Simulation summary

PBE+D3(BJ) predicts that ordered GeAs0.5P0.5 (Cm, monoclinic) has an atomic volume of 21.3 Å^3/atom.
PW91 predicts that ZrSnGeSi3N8 (Pm, monoclinic) has an atomic volume of 12.8 Å^3/atom.
DFT-PBE predicts that TiVCo2Si2 (Pmn21, orthorhombic) has an atomic volume of 12.5 Å^3/atom.
SevenNet-l3i5 (machine-learned potential) predicts that MoCuAl4 (I4/mmm, tetragonal) has an atomic volume of 17.8 Å^3/atom.